| Formula | Space group | Method | Result |
|---|---|---|---|
| CdPa₂O₆ | Immm, #71 | HSE06 | calculated band gap 4.25 eV |
| CuAlBr3Cl | P1 | r2SCAN+rVV10 shifted to the HSE06 gap | refractive index at long wavelengths 1.83; electronic permittivity 3.33; refractive index at 589 nm 1.86; birefringence at long wavelengths 0.028; birefringence at 589 nm 0.031; Abbe number 36 |
| Sc₄MgZr | C2/m, #12 | r²SCAN | resistivity times mean free path along worst axis 34.1 ×10⁻¹⁶ Ω m² |
| SrAs2Se4 | P1 | r2SCAN+rVV10 | elastic constant (C44) 3.7 GPa; elastic constant (C55) 3.3 GPa; elastic constant (C66) 14.5 GPa; elastic constant (C14) 0.1 GPa; elastic constant (C15) -0.4 GPa; elastic constant (C16) -5.6 GPa |
| HgC4N2H4Br2 | Imma | r2SCAN+rVV10 | distance to the next valence band 0.30 eV |
| AgPdGaO₄ | Imma, #74 | r²SCAN | hole mass (along b) 1.9 m_e; hole mass (along a) 2.8 m_e; hole mass (along c) 3.3 m_e |
| MoCr₈ | I4/mmm, #139 | r²SCAN | volume 13.2 Å³/atom |
| MnNiPd₂ | P4/mmm, #123 | r²SCAN | interband ε2 (0.5 eV) 26; interband ε2 (0.75 eV) 34; interband ε2 (1 eV) 29; interband ε2 (1.25 eV) 21; interband ε2 (1.5 eV) 20; interband ε2 (2 eV) 21 |
| C₁₂H₁₂Cu₂O₄S₄ | P2₁/c, #14 | r2SCAN+rVV10 shifted to the HSE06 gap | refractive index at long wavelengths 1.86; electronic permittivity 3.46; refractive index at 589 nm 1.92; birefringence at long wavelengths 0.123; birefringence at 589 nm 0.152; Abbe number 18 |
| Ca₄AuGa | C2/c, #15 | r²SCAN | mean Bader charge (Ca) 1.22 e; mean Bader charge (Au) -2.62 e; mean Bader charge (Ga) -2.27 e |
| NaSc(BH₄)₄ | Cmcm, #63 | r2SCAN + SOC | r2SCAN gap with the coupling 5.40 eV |
| Ti₃Mn₃Ge₂Si | P6̄2m, #189 | r²SCAN | volume 14.8 Å³/atom |